Calculated properties

bare wurtzite ZnO(10-10), Al atom (in CH3Al; bonded to C, and to 3 O of the surface) of the adsorbed product of the step AlMe2* → AlMe* + Me* (earlier: AlMe3 monomer dissociates at its bond to Me), coverage 0.75 per nm²
functional: PBEsol ΔSCF on r²SCAN+rVV10 geometries
remark: not checked against measurements; the product may have lower forms
EB(Al 2p3/2) − EB(Al 2p3/2, Al bonded to 3 C in gaseous AlMe3): -1.01 eV

In on Hf's site near the interface of amorphous HfO2 on amorphous InGaZn4O7, 1.1 Å into the amorphous HfO2 from interface 2, at a site bonded to 6 O, Fermi level at the VBM of amorphous InGaZn4O7, against tetragonal In and hcp Hf
functional: HSE
remark: one site in one model; not converged with the cell's size; a hybrid's energy for a metal is a doubtful reference; not checked against measurements
E^f (q = -1): 8.85 eV

perovskite BaTiO₃:Zn,Ta (1 Zn_Ti + 2 Ta_Ti per 8 f.u.), lowest arrangement found, stress-free, space group Cm
functional: r²SCAN+rVV10
remark: not checked against measurements
average bond length at the Ba sites: 2.851 Å
smallest nearest-neighbor distance around Ba: 2.732 Å
effective coordination number (ECN) of barium: 11.9
greatest distance of any Ba atom from its ideal site: 0.13 Å
average bond length at the Zn sites: 2.115 Å
smallest nearest-neighbor distance around Zn: 2.097 Å

In-Zn-O in the amorphous phase (In:Zn at. ratio 1:2), O atom (bonded to 1 In and 3 Zn; 3.86 Å from the defect) at interstitial H (charge +1; as a hydroxyl; nearest metals Zn at 2.4 Å, Zn at 2.4 Å, Zn at 2.5 Å, Zn at 2.6 Å and In at 2.6 Å)
functional: r²SCAN
remark: such values missed their lab check; a learned potential made the glass
C_Q (e²qQ/h) of ¹⁷O: -2.66 MHz
quadrupolar asymmetry parameter ηQ: 0.65

In-Zn-O in the amorphous phase (In:Zn at. ratio 1:5), O atom (bonded to 2 In and 1 Zn; 3.42 Å from the defect) at an O vacancy holding one H (charge -1; as H on metal; the missing O was bonded to 1 In and 3 Zn; nearest metals Zn at 1.9 Å, Zn at 2.0 Å, Zn at 2.1 Å, In at 2.6 Å and Zn at 3.1 Å)
functional: r²SCAN
remark: such values missed their lab check; a learned potential made the glass; metals trap two of the electrons, and in HSE06 such forms are almost never as stable as charge +1
C_Q (e²qQ/h) of ¹⁷O: 5.37 MHz
quadrupolar asymmetry parameter ηQ: 0.15

zinc-blende ZnS (F-43m), interstitial Co (Coᵢ) diffusion, path: the lowest for long-range travel, charge +1
functional: GGA-PBEsol
remark: not checked against measurements
minimum eigenvalue of ΔPij = Pij(saddle) − ⟨Pij(ground state)⟩, averaged over orientations, P being the elastic dipole tensor (positive for expansion): 2.5 eV
middle principal value of the elastic dipole difference between the transition state and the orientational average of the ground state, positive for expansion: 3.4 eV
ΔP_max, largest principal elastic dipole of the transition state after subtracting the orientation-averaged ground-state dipole (positive for dilatation of the crystal): 3.9 eV

the reaction Ir(CH2CHCHCH2)* + O* → Ir* + CH2CHCH(CH2)O* on Ir(100)
functional: rev-vdW-DF2
remark: the saddle is only one stage's, and another may be higher; DFT didn't follow the whole path
TS Ir···C distance (bond cleavage): 2.60 Å
dTS(C-O), forming bond: 1.41 Å
magnitude of the TS imaginary frequency with the slab atoms held fixed: 52 cm⁻¹
net Bader charge on the adsorbate in the activated complex: -0.59 e
ZPE difference between transition state and initial state: 0.01 eV

zinc-blende gallium arsenide (F-43m), B-Ga pair (BGa–GaAs), in its lowest form at each charge
functional: HSE
remark: the spin is unsure
defect level E(+1/0) − Ev, hydrostatic strain with ΔV/V₀ = -1.5%: 0.186 eV
defect level E(+1/0) − Ev, hydrostatic strain with ΔV/V₀ = +1.5%: 0.219 eV
Ev-referenced +1/0 charge-state transition energy at +2% biaxial strain in the (001) plane, most favourable orientation: 0.045 eV
defect level E(+1/0) − Ev in the most stable orientation, uniaxially stressed along [110] to -1% strain: 0.125 eV
defect level E(+1/0) − Ev in the most stable orientation, uniaxially stressed along [110] to +1% strain: 0.194 eV

the gas-phase dissociation MnCp(CO)2(OH2)⁺ → MnCp(CO)2 + H2O⁺
functional: ωB97M-V//ωB97X-D3(BJ)
remark: not checked against measurements; the double hybrid and the other functionals disagree; a ground state's spin is unsure
D(0 K): 6.91 eV

reaction [Ag(CH₂N₅)(H₂O)] + CH₂N₅⁻ ⇌ [Ag(CH₂N₅)₂]⁻ + H₂O in aqueous solution, ligand, in any protonation state: 5-aminotetrazolate
functional: ωB97M-V/SMD//B3LYP-D4 with no outer waters
remark: this method missed its lab check; the method's mean absolute error on like measurements is 9.3 log units
log stability constant (log₁₀ K) at 25 °C: 6.5
standard reaction Gibbs energy at 25 °C: -37.1 kJ mol⁻¹

4H-silicon carbide (P6₃mc), Si-H pair (Si_C–Hᵢ), on the hexagonal site of C, net spin 0 μB at charge +1 and 1 μB at charge 0, in a metastable form at charge +1
functional: r²SCAN
remark: one charge is never the lowest (negative U)
configuration-coordinate difference ΔQ between the q = +1 and q = 0 equilibrium geometries: 1.73 amu^½ Å
maximum displacement of any atom between the q = +1 and q = 0 geometries: 1.25 Å

the transition state of the gas-phase protolysis AlH(CH3)2 + CH3CH2OH → AlH(CH3CH2O)(CH3) + CH4, singlet path
functional: ωB97X-D3(BJ)
Al-C distance (breaking bond): 2.13 Å
bond order (Mayer) of the Al–C bond undergoing cleavage: 0.66
H-O distance (breaking bond): 1.20 Å
bond order (Mayer) of the H–O bond undergoing cleavage: 0.46
d(Al–O) of the forming bond: 1.87 Å
Mayer bond order of the forming Al-O bond: 0.61

Re (P63/mmc), Fe migration by the vacancy mechanism, on Re's site, paired with a vacancy of Re
functional: optB86b-vdW on r²SCAN geometries
magnetic moment of Fe in the lowest-energy state: 0.8 μB

indium gallium zinc oxide (R3m), Ge replacing Zn (GeZn), ordered model, charge +2, no free-carrier scattering, 1e20 defects/cm³, 300 K, relaxation-time approximation
functional: PBEsol (partly with r²SCAN force constants) + T-matrix and Boltzmann transport
remark: the same calculation in r2SCAN missed its lab check on dopants that give free carriers; the defect's scattering is probably a little low; the real, disordered material conducts heat much less well
phonon mean free path Λ corresponding to a normalized cumulative thermal conductivity of 50%: 200 nm

AlN:Ga,Gd (12.5 and 12.5 cat%, respectively), layered hexagonal structure with the layers fixed flat, stress-free, one quasi-random Al36Ga6Gd6N48 cell
functional: DFT-LDA
remark: not checked against measurements
lattice constant a: 3.375 Å
cell length c: 4.314 Å

a shorted capacitor of polar (Pca21) HfO2 (111) between Ni(111) electrodes, 6 cation planes thick, fcc Ni strained to fit the film, abrupt single-domain model, polarization counted from cubic fluorite
functional: RPBE on r²SCAN+rVV10 geometries
remark: not checked against measurements
E⊥ in the film (normal to the film plane, negative if opposing P): 0.3 MV/cm

an O vacancy near the interface of SiO2 on Si(001) (model 3), 5.6 Å into the amorphous SiO2 from interface 1
functional: HSE
remark: one site in one model; shallow levels aren't counted
stable charge state throughout the Si band gap: 0.00 e

single cobalt adatom on a bare TaC(100) surface
functional: rev-vdW-DF2
remark: the same calculation in r2SCAN+rVV10 missed its lab check on barriers; functionals disagree on its spin
Ed (hopping, easiest direction): 0.099 eV

(101)-oriented α-cristobalite SiO₂ with a single-silanol surface concentration of 4.9 × 10¹⁴ cm⁻², O atom (in C4H10AlO3; bonded to 2 O) of the adsorbed product of the step O-AlEt2* + O3 → O-AlEt(CH2CH2-OOOH)* (earlier: AlEt3 monomer binds at O-H and loses Et as C2H6), coverage 0.61 per nm²
functional: r²SCAN ΔSCF on r²SCAN+rVV10 geometries
remark: its lab check passed, but had no case like this; the product may have lower forms
initial-state contribution to the substrate-referenced oxygen 1s binding-energy shift: 2.58 eV

Ni2Al3 (P-3m1), free-standing 0.59 nm diameter [0001] nanowire, 10 atoms per repeat, as Al6Ni4
functional: r²SCAN
Fermi-level density of states D(EF) after broadening (EF lying in the energy gap): 0.333 states/(eV atom)

cassiterite (tin dioxide), Al-F pair (AlSn–FO), charge +1, spin 1/2, about Cs symmetry, nucleus: Sn with 6 O at 2.06 to 2.07 Å, 4.62 Å from the atom with the most spin
functional: r²SCAN on HSE06 geometries
net spin within the atom's Voronoi cell: -0.001 electrons

zircon-type hafnium silicate, B-Si pair (BSi–SiHf), charge -2, Cs symmetry, local vibrational mode: the 2nd highest of 3, mostly of atoms other than the defect's B, in a phonon gap
functional: HSE06 at r²SCAN's lattice
remark: its lab check passed, but had no case like this
harm. freq.: 818 cm⁻¹

Si₄O₅N₂ in non-crystalline form, reaction Si-N + H2 → Si-H + H-N of one molecule with one Si-N bond, at one 1.73 Å bond picked as typical, with the attacked Si bonded to 2 O and 2 N, and the leaving N to 3 Si at angles of 131° and 131° to the bond
functional: PBE0-D3(BJ) on r²SCAN+rVV10 geometries
remark: the same calculation in r2SCAN+rVV10 missed its lab check on reaction energies; a learned potential made the glass; the attacked bond doesn't fully break
energy of reaction from the separated gas molecule and glass, negative when energetically favored: 1.37 eV

gas-phase dissociation InMe(OtBu) → In(OtBu) + CH3
functional: CCSD(T)//ωB97X-D3(BJ)
remark: not checked against measurements
D_0: 0.60 eV